* Bi2SeS3 [Cm]: r2SCAN+rVV10 (remark: doubtful: it includes the strain energy of another functional's geometry) enthalpy of mixing ΔH_mix from the C2/m end members BiSe2 and BiS2 3.919 meV per atom